Computed values

Crystal	System	Theory	Remark	net Rh GPC at 200 °C [atoms/nm²]
thermal ALD of Rh on Rh(111) from [RhCl(PF3)2]2, then Si2H6	doses: 10 Pa for 2 s then 100 Pa for 10 s, with 5 s purges	a mean-field microkinetic model on RPBE//rev-vdW-DF2 (worse than guessing on published processes)	this model missed its lab check; some by-products' volatility is assumed; unlimited, CVD-like growth from an endless supply of gas, with solid Rh2Si favoured	34